DFT results

When interstitial Ar in wurtzite beryllia [No. 186] is calculated with DD-RSH-CAM (remark: the guest may have taken a host atom's site), the nearest-neighbour Ar–Be distance, charge state +4 is 2.14 Å, the nearest-neighbour Ar–Be distance, charge state +3 is 2.18 Å and the nearest-neighbour Ar–Be distance, charge state +2 is 2.16 Å.